DFT results

hydroxylated m-HfO2(-111) with 2.3 terminal OH, 2.3 bridging OH and 2.3 H2O per nm², surface Hf atom (bonded to 6 O and H; 2.0 Å below the adsorbate-free surface's top heavy atom) beside the adsorbed product of the step O-H* + SiH3(NiPr2) → O-SiH3* + HNiPr2, at a coverage of 0.76/nm²
functional: PBEsol ΔSCF on r2SCAN+rVV10 geometries
remark: its lab check passed, but had no case like this; the product may have lower forms; less sure for a transition metal in a compound
Hf 4f7/2 BE shift from the substrate signal: 0.23 eV